Q: What does BLYP give for MnNi5Ag6 (Immm)?
A: The theoretical VBM–CBM gap is 0.00 eV.

Task: estimate the HSE result for Cs₂LiNF₆ (No. 225) (at 6 GPa).
Answer: theoretical VBM–CBM gap 4.13 eV

Q: What does r²SCAN give for Hf2Ge2TiO10 (R3m)?
A: The theoretical VBM–CBM gap is 1.97 eV.

Task: estimate the HISS result for Cd7Cu (Cmmm).
Answer: theoretical VBM–CBM gap 0.00 eV